Calculated properties

Cl-modified Si(100) (10.2 Cl nm⁻² added to the bare p(2×2) buckled-dimer reconstruction), one impact of a neutral 15 eV Ar atom, normal incidence, aim point 0.1 Å from the highest-lying Si, line–atom distances 1.85 Å (Cl, 1.0 Å above top) and 0.10 Å (Si, at top), 0 K slab by r2SCAN+rVV10 on r2SCAN geometries (remark: not checked against measurements; one trajectory, not a mean) -> lasting energy change (of the relaxed slab and whatever left it, at rest, over the untouched slab and the free projectile) 2.85 eV
fluorinated monoclinic HfO2(-111), with 18.3 F per nm², one impact of a neutral 5 eV O atom, incident along the normal, on a line that passes 1.14 Å from F 1.0 Å above the top and 1.30 Å from Hf 0.5 Å below the top, slab at 0 K by RPBE on r2SCAN geometries (remark: not checked against measurements; one trajectory, not a mean) -> lasting energy change (of the relaxed slab holding the O and whatever left it, at rest, over the untouched slab and the free projectile) -1.15 eV
pristine molybdenum (110) surface, one impact of a neutral 75 eV Ar atom, 0 K slab, normal-incidence trajectory whose line lies 0.87 Å from one Mo at the top and 0.84 Å from another Mo 2.1 Å under the top by PBEsol on r2SCAN geometries (remark: not checked against measurements; not converged with the k-mesh; one trajectory, not a mean) -> lasting energy change (of the relaxed slab and whatever left it, at rest, over the untouched slab and the free projectile) 8.47 eV
bare TiN(100), one impact of a neutral 50 eV Ar atom, incident at 30° from the normal, on a line that passes 0.06 Å from N at the top and 1.98 Å from Ti 0.2 Å below the top, slab at 0 K by DFT-r2SCAN (remark: not checked against measurements; one trajectory, not a mean) -> lasting energy change (of the relaxed slab and whatever left it, at rest, over the untouched slab and the free projectile) 4.73 eV
pristine copper (111) surface, one impact of a neutral 5 eV F atom, at normal incidence, lateral offsets 0.71 Å and 1.90 Å from two Cu atoms at the top, surface at 0 K by DFT-r2SCAN (remark: not checked against measurements; a longer run might end differently; one trajectory, not a mean) -> lasting energy change (of the relaxed slab holding the F and whatever left it, at rest, over the untouched slab and the free projectile) -3.88 eV
rearranged configuration of F- and NH-bearing amorphous Si₃N₄, one impact of a neutral 25 eV Br atom, normal incidence, impact parameter 1.77 Å to H (0.7 Å above the top) and 1.30 Å to N (at the top), slab at 0 K by r2SCAN+rVV10 on r2SCAN geometries (remark: not checked against measurements; a longer run might end differently; one trajectory, not a mean; a learned potential made the glass) -> lasting energy change (of the relaxed slab holding the Br and whatever left it, at rest, over the untouched slab and the free projectile) -0.80 eV
amorphous SiO2 with 1.4 free OH per nm², one impact of a neutral 25 eV O atom, incident along the normal, aimed at a point 0.1 Å from the highest Si atom, on a line that passes 1.28 Å from O at the top and 1.96 Å from H 0.1 Å above the top, slab at 0 K by r2SCAN+rVV10 on r2SCAN geometries (remark: not checked against measurements; one trajectory, not a mean; a learned potential made the glass) -> lasting energy change (of the relaxed slab and whatever left it, at rest, over the untouched slab and the free projectile) 2.74 eV